Computed values

An O atom (bonded to C; one of 2 alike) of intact adsorbed Co(CO)3(NO) on Ir(111), with a quarter layer of O in fcc hollows (2×2) (coverage 0.98 per nm²) was studied in r²SCAN+rVV10 (remark: partly dissociated, with a bond stretched by over 18%; at best metastable, as a reacted form is lower), where its oxygen–carbon bond length equals 1.14 Å and its vertical distance above the highest heavy atom of the adsorbate-free surface equals 2.5 Å.
Within r²SCAN+rVV10, an O atom (bonded to C, and to Ga of the surface) of intact adsorbed acetylacetone (enol) on β-Ga2O3 (010) surface without adsorbates (coverage 0.73 per nm²) (remark: the surface is metastable, as it has a lower form; at best metastable, as a reacted form is lower; a bond of the surface opens) is found to have an oxygen–carbon bond length of 1.27 Å, an O–Ga bond length to the surface of 1.88 Å and a vertical distance above the highest heavy atom of the adsorbate-free surface of 1.4 Å.
Within r²SCAN+rVV10, an O atom (bonded to C and Ti, and to Ti of the surface; one of 2 alike) of intact adsorbed Ti(OiPr)4 on bare, unpassivated (001) surface of the C54 polymorph of TiSi2 (coverage 0.64 per nm²) (remark: the thin slab distorts; the surface is metastable, as it has a lower form) is found to have an oxygen–carbon bond length of 1.45 Å, an oxygen–titanium bond length of 2.11 Å, an O–Ti bond length to the surface of 1.95 Å and a vertical distance above the highest heavy atom of the adsorbate-free surface of 2.1 Å.
An O atom (in C4H10GaO3; bonded to C and O) of the adsorbed product of the step O-GaEt2* + O3 → O-GaEt(CH2CH2-OOOH)* (earlier: GaEt3 binds at O-H and loses Et as C2H6) on α-cristobalite SiO2(101) with 4.9 single silanols per nm² (coverage 0.61 per nm²) was studied in r²SCAN+rVV10 (remark: the product may have lower forms), where its oxygen–carbon bond length equals 1.44 Å, its d(O–O) equals 1.44 Å and its vertical distance above the highest heavy atom of the adsorbate-free surface equals 2.8 Å.
Within r²SCAN+rVV10, an O atom (in CHO2; bonded to C, and to Sn of the surface) of the adsorbed product of the step OH* + HCOOH → O2CH* + H2O on hydroxylated rutile SnO2(110) (OH_t 4.7 nm⁻², OH_br 4.7 nm⁻²) (coverage 0.78 per nm²) (remark: the product may have lower forms) is found to have an oxygen–carbon bond length of 1.29 Å, an O–Sn bond length to the surface of 2.08 Å and a vertical distance above the highest heavy atom of the adsorbate-free surface of 0.1 Å.
Mg on Si's site next to interstitial O in 4H-SiC (P63mc) (4H polytype, charge -1, Cs symmetry) was studied in HSE06 at r²SCAN's lattice, where its oxygen–carbon bond distance in the defect center equals 1.349 Å.
Within r²SCAN+rVV10, an O atom (in a molecule with no bond to the surface; bonded to C; accepting 2 H bonds from O) of intact adsorbed acetone on Si(100)-(2×1) with one OH and one H coadsorbed on each dimer in a non-alternating arrangement along the row (coverage 0.85 per nm²) (remark: the surface is metastable, as it has a lower form; at best metastable, as a reacted form is lower) is found to have an oxygen–carbon bond length of 1.23 Å, a smallest hydrogen–acceptor separation in hydrogen bonds donated to this atom by oxygen of 1.78 Å and a vertical distance above the highest heavy atom of the adsorbate-free surface of 1.3 Å.
An O atom (bonded to C and Si; one of 3 alike) of intact adsorbed Si(OEt)4 on p(2×2) asymmetric-dimer reconstruction of clean Ge(100) (coverage 0.78 per nm²) was studied in r²SCAN+rVV10, where its oxygen–carbon bond length equals 1.44 Å, its oxygen–silicon bond length equals 1.61 Å and its vertical distance above the highest heavy atom of the adsorbate-free surface equals 3.4 Å.
Within r²SCAN+rVV10, an O atom (in C5O5W; bonded to C, and to 3 Ta of the surface; one of 3 alike) of reacted W(CO)6 (split into C5O5W (on Ta) and CO (on Ta)) on bare Ta(110) (coverage 0.81 per nm²) (remark: other products may be lower) is found to have an oxygen–carbon bond length of 1.40 Å, a closest O–Ta contact distance to the surface of 2.21 Å, a longest adsorbate–surface O–Ta bond of 2.29 Å and a vertical distance above the highest heavy atom of the adsorbate-free surface of 1.5 Å.
Within r²SCAN+rVV10, an O atom (in CO; bonded to C) of the adsorbed product of the step W(CO)6 → W(CO)5* + CO* on adsorbate-free Ru(0001) (coverage 0.99 per nm²) (remark: the product may have lower forms) is found to have an oxygen–carbon bond length of 1.15 Å and a vertical distance above the highest heavy atom of the adsorbate-free surface of 3.1 Å.
Within r²SCAN+rVV10, an O atom (in C5CrO5; bonded to C; 5.1 Å above the adsorbate-free surface's top heavy atom) of the adsorbed product of the step Cr(CO)6 → Cr(CO)5* + CO on β-Si3N4(0001) (6.0 NH2/nm², 6.0 NH/nm²) (coverage 0.67 per nm²) (remark: the product may have lower forms) is found to have an oxygen–carbon bond length of 1.15 Å.
Within r²SCAN+rVV10, an O atom (bonded to C, and to Ga of the surface) of intact adsorbed HCOOH on clean In0.5Ga0.5As(110) surface (coverage 0.69 per nm²) (remark: the alloy is an ordered stand-in) is found to have an oxygen–carbon bond length of 1.23 Å, an O–Ga bond length to the surface of 2.07 Å and a vertical distance above the highest heavy atom of the adsorbate-free surface of 0.8 Å.
Within r²SCAN+rVV10, an O atom (in C3H7AlO; bonded to C and Al, and to Hf of the surface) of the adsorbed product of the step O-H* + O-AlMe(OiPr)* → (O)2Al(OiPr)* + CH4 (earlier: AlMe2(OiPr) monomer binds at O-H and loses Me as CH4) on hydroxylated monoclinic HfO2(-111), with 2.3 terminal OH and 2.3 bridging OH per nm² (coverage 0.76 per nm²) (remark: the product may have lower forms) is found to have an oxygen–carbon bond length of 1.43 Å, an oxygen–aluminum bond length of 1.76 Å, an O–Hf bond length to the surface of 2.41 Å and a vertical distance above the highest heavy atom of the adsorbate-free surface of 0.7 Å.
Within r²SCAN+rVV10, an O atom (in CO; bonded to C) of the adsorbed product of the step Ni(CO)4 → Ni(CO)3* + CO* on adsorbate-free Rh(111) (coverage 1.01 per nm²) (remark: the product may have lower forms) is found to have an oxygen–carbon bond length of 1.18 Å and a vertical distance above the highest heavy atom of the adsorbate-free surface of 2.6 Å.
Within r²SCAN+rVV10, an O atom (in C4H10AlO2; bonded to C and Al; one of 2 alike) of the adsorbed product of the step O-AlMe(OiPr)* + H2O2 → O-Al(OMe)(OiPr)* + H2O (earlier: AlMe2(OiPr) monomer binds at O-H and loses Me as CH4) on hydroxylated α-Al2O3(0001) surface with 15.3 bridging OH groups per nm² (coverage 0.73 per nm²) (remark: the product may have lower forms) is found to have an oxygen–carbon bond length of 1.39 Å, an oxygen–aluminum bond length of 1.72 Å and a vertical distance above the highest heavy atom of the adsorbate-free surface of 2.6 Å.